Simulation summary

## La₂ScV (space group #25), with the lattice vectors of La₂ScNb
LDA results
remark: doubtful
mean Fermi velocity: 1.756 10⁵ m/s

## ruthenium metal
r²SCAN results
mean Fermi velocity: 7.137 10⁵ m/s
melting point: 2433 K
experiment: melting point 2310 °C (cph)

## Co₂FeSi (space group #225)
GGA-PBE results
mean Fermi velocity: 2.898 10⁵ m/s
shear modulus (Hill average): 78.52 GPa
Young's modulus (Hill average): 208.6 GPa
elastic constant C11: 252.8 GPa
elastic constant C12: 177.6 GPa
elastic constant C44: 127.9 GPa

## B2 AlRh, with the lattice vectors of FeRh
optB88-vdW results
mean Fermi velocity: 4.822 10⁵ m/s
shear modulus (Hill average): 86.75 GPa
Young's modulus (Hill average): 227.0 GPa
elastic constant C11: 286.7 GPa
elastic constant C12: 152.3 GPa
elastic constant C44: 102.9 GPa

## NbN (space group Fm-3m)
LDA results
mean Fermi velocity: 8.722 10⁵ m/s

## BaSi (space group Cmcm)
GGA-PBEsol results
remark: doubtful
mean Fermi velocity: 2.893 10⁵ m/s

## CuGaOSe (space group #156)
GGA-PBE results
remark: doubtful
mean Fermi velocity: 3.272 10⁵ m/s

## VSe (space group P63/mmc), on the lattice of VP
WC results
remark: doubtful
mean Fermi velocity: 3.769 10⁵ m/s

## AgAuSn (space group #107)
GGA-PBEsol results
remark: doubtful
mean Fermi velocity: 10.77 10⁵ m/s

## Cd2BiCl (space group R3m)
r2SCAN+D4 results
remark: doubtful
mean Fermi velocity: 3.465 10⁵ m/s

## hexagonal close-packed zinc metal, +2% strain along the [0001] axis, no transverse cell relaxation
GGA-PBE results
remark: doubtful
mean Fermi velocity: 14.50 10⁵ m/s

## B2 W₀.₅Mo₀.₅
GGA-PBEsol results
remark: doubtful
mean Fermi velocity: 5.728 10⁵ m/s

## ordered Rb₀.₅Li₀.₅Au (space group #123), under 8 GPa pressure
GGA-PBE results
remark: doubtful
mean Fermi velocity: 5.436 10⁵ m/s

## Ru₂TaTi (space group #225)
GGA-PBEsol results
mean Fermi velocity: 3.550 10⁵ m/s
shear modulus (Hill average): 80.49 GPa
Young's modulus (Hill average): 218.5 GPa
elastic constant C11: 340.6 GPa
elastic constant C12: 212.8 GPa
elastic constant C44: 93.92 GPa

## AuGaO2 (space group R3m)
rev-vdW-DF2 results
mean Fermi velocity: 1.291 10⁵ m/s

## tellurium (space group #12)
LAK results
mean Fermi velocity: 5.561 10⁵ m/s

## AuGaNI (space group R3m)
vdW-DF results
remark: doubtful
mean Fermi velocity: 5.868 10⁵ m/s

## elemental selenium (space group #221), biaxially strained by +2.4% in the (001) plane
PBE+SOC results
remark: doubtful
mean Fermi velocity: 13.64 10⁵ m/s
energy relative to the unstrained cell: 11.71 meV/atom

## HfMoN2 (space group P-3m1)
AM05 results
remark: doubtful
mean Fermi velocity: 3.374 10⁵ m/s

## FeMnTa₂ (space group #123)
LAK results
remark: doubtful
mean Fermi velocity: 3.817 10⁵ m/s

## BGaNP (space group #187)
r2SCAN+rVV10 results
mean Fermi velocity: 3.082 10⁵ m/s

## LaScCO (space group R3m)
GGA-PBEsol results
mean Fermi velocity: 2.367 10⁵ m/s

## α′-Ag3In (space group Pm-3m), -0.8% biaxial strain in the (111) plane
WC results
mean Fermi velocity: 11.74 10⁵ m/s

## alpha-nickel monosulfide (space group #194)
PBE+D2 results
remark: doubtful
mean Fermi velocity: 3.367 10⁵ m/s

## delafossite CoO₂Pd (space group #166), -4.5% strain along the [1-100] axis, no transverse cell relaxation
GGA-PBE results
mean Fermi velocity: 4.876 10⁵ m/s
energy relative to the unstrained cell: 21.75 meV/atom
uniaxial stress, positive in tension: -15.30 GPa

## AsIn₂N (space group #160), biaxially strained by -1.5% in the (11-20) plane
optB88-vdW results
remark: doubtful
mean Fermi velocity: 3.622 10⁵ m/s

## GeNb₂S (space group #44)
PW91 results
mean Fermi velocity: 3.329 10⁵ m/s

## CsCl-type CuTi
vdW-DF-cx results
mean Fermi velocity: 2.867 10⁵ m/s
largest spin moment on one atom: 0.637 μB

## CuHf₂Ni (space group #38), (010) in-plane biaxial strain of +1.6%, no out-of-plane cell relaxation
WC results
mean Fermi velocity: 2.101 10⁵ m/s
energy relative to the unstrained cell: 9.972 meV/atom
mean in-plane stress, positive in tension: 5.803 GPa

## Ag₃Zn (space group #65)
GGA-PBE results
mean Fermi velocity: 10.49 10⁵ m/s
shear modulus (Hill average): 27.13 GPa
Young's modulus (Hill average): 74.00 GPa
Poisson's ratio (Hill average): 0.364
longitudinal speed of sound in a polycrystal: 3.667 km/s
transverse speed of sound in a polycrystal: 1.696 km/s

## CNNbW (space group #123), with the lattice vectors of TiNbCN
GGA-PBE results
remark: doubtful
mean Fermi velocity: 6.216 10⁵ m/s

## CuBiNF (space group R3m), on the lattice of CuBiNH
LDA results
mean Fermi velocity: 2.694 10⁵ m/s